DFT results

DFT-r2SCAN predicts that ZrNb₄Mn₅ (P4/mmm) has a net spin moment of 0.46 Bohr magnetons per atom.
DFT-HSE06 predicts that Y₃GaN₂ (P6₃/mmc) has a theoretical band-gap energy of 0.00 eV.